Formula, Space group, Method, Remark, "Energy of mixing ΔE_mix (reference states: Ti2MnRh2AuGa2 and Ti2MnRh2AuAl2, both in space group P-4m2) [meV per atom]"
Ti2MnRh2AuAlGa, I212121, TM, doubtful: it includes the strain energy of another functional's geometry, -0.396